First-principles data

formula  system  theory  remark  result
SnO2:Ce (P42/mnm, 4.17% of the Sn sublattice, [Ce] = 1.1×10²¹ cm⁻³)  periodic array of neutral dopants, at the undoped r2SCAN lattice, site symmetry mmm  r2SCAN meta-GGA  not checked against measurements  average first-shell distance around cerium 2.204 Å; smallest interatomic separation between Ce and its nearest neighbors (NN) 2.179 Å; maximum nearest-neighbour distance of Ce 2.216 Å; magnitude of the Ce off-centring from the lattice site 0.00 Å; average first-nearest-neighbor (1NN) distance at the host site prior to substitution 2.064 Å
SnO2 (space group P42/mnm) with 2.08% of the Sn atoms replaced by Ce (5.7×10²⁰ cm⁻³)  periodic array of neutral dopants, at the undoped r2SCAN lattice, site symmetry mmm  r2SCAN meta-GGA  not checked against measurements  average first-shell distance around cerium 2.207 Å; smallest interatomic separation between Ce and its nearest neighbors (NN) 2.178 Å; maximum nearest-neighbour distance of Ce 2.221 Å; magnitude of the Ce off-centring from the lattice site 0.00 Å; average first-nearest-neighbor (1NN) distance at the host site prior to substitution 2.064 Å
β-phase Ga2O3 (C2/m) doped on Ga sites to Ce/(Ce + Ga) = 2.5 at.% (9.5×10²⁰ Ce atoms/cm³)  periodic array of neutral dopants, site beside 6 O, at the undoped r2SCAN lattice, site symmetry m  r2SCAN meta-GGA  not checked against measurements  average first-shell distance around cerium 2.295 Å; smallest interatomic separation between Ce and its nearest neighbors (NN) 2.203 Å; maximum nearest-neighbour distance of Ce 2.389 Å; magnitude of the Ce off-centring from the lattice site 0.27 Å; total magnetic moment per dopant 0.81 Bohr magnetons; average first-nearest-neighbor (1NN) distance at the host site prior to substitution 1.998 Å